First-principles data

Compound; Symmetry; Case; Method; Remark; Result
a-InGaO (In:Ga = 2:1); -; "In atom (bonded to 6 O; 3.92 Å from the defect) at an O vacancy holding two H (charge 0; as two H on metals; the missing O was bonded to 1 In and 2 Ga; nearest metals Ga at 2.0 Å, Ga at 2.1 Å, In at 2.4 Å, In at 2.9 Å and Ga at 3.6 Å)"; DFT-r2SCAN; "such values missed their lab check, which had only other elements; a learned potential made the glass; the sign means little, as η is near 1"; "¹¹⁵In quadrupole coupling C_Q (eQV_zz/h) -131 MHz; quadrupolar asymmetry parameter η_Q 0.97"
V_As defect in the interface region of HfO2 on GaAs(110); -; IF 1, upper (110) GaAs face against HfO2, depth 3.1 Å in GaAs, NN: 4 Ga; DFT-HSE06; "one site in one model; a metastable level; the defect moves or rebonds away from this site; not converged with the cell's size; this method missed its lab check"; "Fermi level position above the GaAs VBM where the stable charge state changes between -2 and -3 0.87 eV; depth of the (-2/-3) level below the GaAs conduction band minimum 0.38 eV; thermodynamic charge-state transition energy (-2/-3) measured from the valence band top of amorphous HfO2 4.33 eV; trap level (-2/-3) below E_C of a-HfO2 1.23 eV"
gas-phase reaction of Pt(CH3)2(CO)2 with SiH2Cl2 giving the oxidative-addition product PtH(SiHCl2)(CH3)2(CO)2; -; -; ωB97X-D3(BJ); -; "S(products) − S(reactants) at 298 K and 1 bar -177.4 J/(mol K); vibrational zero-point term in Δ_rH 5.2 kJ/mol"
Ga2O3 (amorphous); -; "O atom (bonded to 3 Ga; 3.33 Å from the defect) (the higher in coupling of 2 such) at an O vacancy holding one H (charge +1; as H on metal; the missing O was bonded to 3 Ga; nearest metals Ga at 1.8 Å, Ga at 2.1 Å, Ga at 2.4 Å, Ga at 3.2 Å and Ga at 3.5 Å)"; HSE06 on r²SCAN geometries; "such values missed their lab check; a learned potential made the glass"; NQCC C_Q for ¹⁷O 5.11 MHz
unmodified RuAl (110) surface; -; ordered monolayer of the carboxylic acid C13H10O2 (R-COOH → RCOO* + ½ H2, R = biphenyl-4-yl), surface density 3.99 molecules per nm², 2 in each cell; BEEF-vdW on rev-vdW-DF2 geometries; "this kind of calculation missed its lab check; r2SCAN+rVV10's magnetism here may be an artefact; such changes were mostly too negative"; ΔΦ -1.23 eV
2,4-pentanedione (enol form) adsorbed on the bare (110) surface of InAs; -; adsorbed as the whole molecule, 0.64 per square nanometre; ωB97M-V//r²SCAN+rVV10; the same calculation in r2SCAN+rVV10 missed its lab check; adsorption energy E_ads (negative = exothermic) -1.14 eV
a-GaZnO (Ga:Zn = 1:2); -; "Zn atom (bonded to 5 O; to 4 O without the defect; 3.46 Å from the defect) at an O vacancy (charge +2; the missing O was bonded to 1 Ga and 3 Zn; nearest metals Ga at 1.8 Å, Zn at 2.2 Å, Zn at 2.3 Å, Zn at 2.3 Å and Zn at 3.1 Å)"; DFT-r2SCAN; "such values missed their lab check; a learned potential made the glass"; "⁶⁷Zn quadrupole coupling constant (C_Q) 15.3 MHz; quadrupolar asymmetry parameter η_Q 0.57"
4H-SiC; P63mc; P on C's site next to P on Si's site, 4H polytype, charge 0, Cs symmetry, local vibrational mode: the highest of 3, mostly of atoms other than the defect's P, in a phonon gap; DFT-r2SCAN; its lab check passed, but had no case like this; harmonic vibrational frequency 720 cm^-1
dinickel silicide; Pnma; Os at the Ni position, most stable of the symmetry-inequivalent sites, chemical-potential limits from the pure elements or the onset of spontaneous vacancies, other compounds neglected; DFT-r2SCAN; not checked against measurements; "solution energy of Os under Ni-rich conditions, relative to bulk Os 0.70 eV; solution energy of Os under Si-rich conditions, relative to bulk Os -0.09 eV"
H_i near the a-La2O3/a-SiO2 interface; -; 1.6 Å deep in the a-La2O3 layer measured from interface 2, with bonds to 1 La and 1 O when charged +1, and to 4 La when charged -1; TASK; "one site in one model; shallow levels aren't counted; includes a wider rearrangement of the stack; its depth differs with its charge"; "energetically favored charge state with the Fermi level at the top of the valence band of amorphous La2O3 1 e; stable defect charge for the Fermi level at the bottom of the conduction band of amorphous La2O3 -1 e"
gaseous HfCl3(OMe); -; name: trichloro(methoxo)hafnium; binary-encounter-Bethe (BEB) theory on G0W0 levels//ωB97X-D3(BJ); not checked against measurements; "100 eV total electron ionisation (EI) cross-section 18.1 Å²; 200 eV total electron ionisation (EI) cross-section 14.2 Å²; 500 eV total electron ionisation (EI) cross-section 8.31 Å²; 1000 eV total electron ionisation (EI) cross-section 5.02 Å²"
wurtzite AlN; P63mc; Ti on Al's site next to Y on Al's site, charge 0, spin 1/2, about Cs symmetry, nucleus: Al with 4 N at 1.87 to 1.90 Å, 3.17 Å from the atom with the most spin, mean of 2 alike; DFT-HSE06; the isotropic part lacks core polarization; "isotropic ²⁷Al HFCC 14.0 MHz; b(²⁷Al) = (A_∥ − A_iso)/2 1.16 MHz"
A-lanthanum oxide; -; Si at the La position adjacent to Ge at the La position, charge 0, C1 but nearly Cs symmetry, local vibrational mode: the 2nd highest of 4 found about its light atoms; DFT-r2SCAN; -; "mode kinetic energy fraction on the defect Si 0.46; fractional contribution to the mode's kinetic energy from the larger contributor of 2 oxygen atoms 1.67 Å from the defect's silicon 0.28; KE(O)/KE(mode) for O at 1.67 Å from defect Si (lower ratio of 2 such atoms) 0.23; inclination to the c axis of the motion of the silicon atom in the defect 89 °"
clean anatase TiO2(101); -; "surface Ti atom (bonded to 5 O, and to Cl of the adsorbate; 0.8 Å below the adsorbate-free surface's top heavy atom) beside intact adsorbed SiMe3Cl, surface coverage 0.86 nm⁻²"; r²SCAN ΔSCF on r²SCAN+rVV10 geometries; "its lab check passed, but had no case like this; at best metastable, as a reacted form is lower; less sure for a transition metal in a compound"; "ΔE_B(Ti 2p3/2) relative to the substrate line -0.06 eV; initial-state part of BE(Ti 2p3/2) − BE(substrate Ti 2p3/2) -0.24 eV; final-state term of ΔE_B(Ti 2p3/2) relative to the substrate peak 0.18 eV"
freestanding (-111)-oriented monoclinic ZrO2 (P21/c) thin film with a thickness of 6 cation layers; -; clean surfaces, 2 Sm substituting for Zr and 1 O vacancy per 44 Å² cell, dopants in the subsurface (second) cation layer; r²SCAN+rVV10; "not checked against measurements; includes a move of the O vacancy to the surface"; "Sm substitution energy, bixbyite-structure Sm2O3 consumed and monoclinic ZrO2 produced 0.185 eV per Sm; doping-induced change in the vacuum level difference (dopant-side surface minus opposite surface) -0.26 eV"
zinc-blende ZnS; -; Pt at the Zn position, using elemental reference phases for the atomic chemical potentials; DFT-HSE06; "a hybrid suits this metal reservoir poorly; not checked against measurements"; "formation energy for E_F in the middle of the band gap 3.07 eV; equilibrium charge state for a mid-gap Fermi level 0.00 e; E_form at the VBM (q = +1) 2.29 eV; E_form at the VBM (q = 0) 3.07 eV; E_form at the VBM (q = -1) 5.02 eV; E_form at the VBM (q = -2) 7.94 eV"
interstitial Ti in amorphous SiO2; -; average of the lowest-energy sites of the cells; DD-PBE0 on r²SCAN geometries; "not checked against measurements; a learned potential made the glass; this method may prefer other sites"; trap level E_t − E_v (+/0) 6.65 eV
monoclinic HfO2; P21/c; Ca on Hf's site next to interstitial H, net spin 1 μB at charge 0 and 0 μB at charge -1; DD-r²SCAN; "one charge is never the lowest (negative U); such barriers missed their lab check, and real ones can be far lower"; height of the crossing point above the initial-state minimum in the configuration coordinate diagram, electron capture at q = 0 2.16 eV
HZO; Pc; Co at the Hf position, polar orthorhombic phase, Hf and Zr in alternate (001) planes, charge -1, spin 2, about C1 symmetry, nucleus: O with 2 Zr at 2.00 to 2.13 Å and 1 Co at 2.01 Å, 2.01 Å from the atom with the most spin; DD-PBE0 on HSE06 geometries; -; "¹⁷O hyperfine coupling (A_xx + A_yy + A_zz)/3 -14.5 MHz; anisotropic ¹⁷O hyperfine coupling constant b (A∥ = a + 2b) -5.03 MHz; ¹⁷O C_Q -2.80 MHz; atomic spin population (Voronoi partitioning) 0.120 electrons"
atomic Cl adsorbed on Co/Si-terminated CoSi(100) precovered with 3.4 CO per nm²; -; 1.17 nm² cell; RPBE//rev-vdW-DF2; the same calculation in rev-vdW-DF2 missed its lab check on clean surfaces; "E_ads (negative if bound) -3.03 eV; change in adsorbate binding energy from the clean surface (positive = weakened, negative = strengthened) -0.02 eV"
InGaZnO4; P2/m; Hf on In's site next to Zn on Ga's site, Ga and Zn ordered in rows, charge +1, spin 1/2, on the In site with 6 O at a mean 2.19 Å, about Cs symmetry, nucleus: O with 3 Zn at 1.97 to 1.98 Å and 1 Ga at 1.99 Å, 2.65 Å from the atom with the most spin; r²SCAN on HSE06 geometries; -; "¹⁷O C_Q -1.84 MHz; atomic spin population (Voronoi partitioning) 0.081 electrons"
amorphous GeO2; -; one HF molecule, at one cell's lowest site, centred 2.44 Å from the nearest atom of the undisturbed glass, closest contact H to O 1.61 Å; r²SCAN on r²SCAN+rVV10 geometries; "not checked against measurements; a learned potential made the glass"; solution energy E_sol (gas-phase reference, negative = bound) -0.50 eV
interstitial N2 in an amorphous In–Ga–Zn oxide with atomic ratio In:Ga:Zn = 2:1:1; -; averaged over sites neighbouring voids; DD-PBE0; "a learned potential made the glass; not checked against measurements; a lower hop is often missed; one hop doesn't show how mobile it is"; lowest barrier for an elementary N2 migration step at charge 0 1.80 eV
reaction Cu(acac)2* → Cu(acac)* + acac* on Al-terminated θ-CuAl2(001); -; acac: acetylacetonate; r²SCAN+rVV10//rev-vdW-DF2; "this method puts whole depositions too far uphill; the surface itself rearranges"; reaction energy with each species adsorbed separately -1.41 eV